DFT results

r2SCAN predicts that Cu on the Co site at the Σ3 (112)[1-10] symmetric tilt GB in CaF₂-type CoSi<sub>2</sub> (segregant areal density 0.96 nm^-2) (remark: not checked against measurements) has an E<sub>seg</sub> at the most stable site vs. the same site type in bulk CoSi<sub>2</sub> (negative if bound) of -0.20 eV.